| Compound | Symmetry | Functional | Remark | E_form [eV atom⁻¹] | lab value |
|---|---|---|---|---|---|
| calcium molybdenum oxide (CaMoO4) | I41/a, no. 88 | r²SCAN | doubtful: it includes the strain energy of another functional's geometry | -2.79 | formation enthalpy = -1546 kJ/mol (tetragonal, 298 K) |
| Mg6SiGe2 | Immm, no. 71 | PET-OMAD-S (machine-learned potential) | - | -0.25 | - |